Calculated properties

a shorted capacitor of wurtzite Al0.67Sc0.33N (0001) on Pt(111) and under Ti(0001) (8 cation planes thick, ordered alloy with zigzag chains of the rarer cation, fcc Pt and hcp Ti strained to fit the film, single domain) was studied in r2SCAN+rVV10 (remark: not checked against measurements), where its lower principal strain of the bottom electrode to fit the film (positive if tensile) equals 1.3 %, its higher principal strain of the bottom electrode to fit the film (positive if tensile) equals 1.8 %, its lower principal strain of the top electrode to fit the film (positive if tensile) equals -3.7 % and its higher principal strain of the top electrode to fit the film (positive if tensile) equals -3.2 %.